Computed values

* wurtzite AlN (No. 186), Hg substitutional on Al (HgAl), charge 0, spin 1/2, about C3v symmetry, nucleus: N with 4 Al at 1.91 to 1.92 Å, 5.25 Å from the atom with the most spin: HSE06 p contribution to the site's PAW-sphere spin magnetisation 0.019 electrons
* monoclinic HfO2 (P21/c), Os on Hf's site, charge -1, spin 1/2, about C1 symmetry, nucleus: O with 3 Hf at 2.07 to 2.12 Å, 2.69 Å from the atom with the most spin: HSE06 p contribution to the site's PAW-sphere spin magnetisation 0.033 electrons
* ordered Hf₀.₅Zr₀.₅O₂ (No. 7), Y substitutional on Hf adjacent to the H interstitial (Y_Hf–Hᵢ), polar orthorhombic phase, Hf and Zr in alternate (001) planes, charge +1, spin 1/2, about C1 symmetry, nucleus: O with 2 Zr at 2.08 to 2.15 Å, 1 Hf at 2.17 Å and 1 Y at 3.06 Å, 2.74 Å from the atom with the most spin: HSE06 p contribution to the site's PAW-sphere spin magnetisation 0.038 electrons
* sapphire (Al₂O₃), Hf substitutional on Al adjacent to the Al vacancy (HfAl–VAl), charge 0, spin 1, about C1 symmetry, nucleus: O with 4 Al at 1.85 to 2.08 Å, 2.29 Å from the atom with the most spin: HSE06 p contribution to the site's PAW-sphere spin magnetisation 0.121 electrons
* monoclinic ZrO₂, Ti substitutional on Zr adjacent to interstitial O (Ti_Zr–Oᵢ), charge +1, spin 1/2, about C1 symmetry, nucleus: O with 3 Zr at 2.06 to 2.14 Å and 1 O at 2.27 Å, 2.27 Å from the atom with the most spin: HSE06 p contribution to the site's PAW-sphere spin magnetisation 0.111 electrons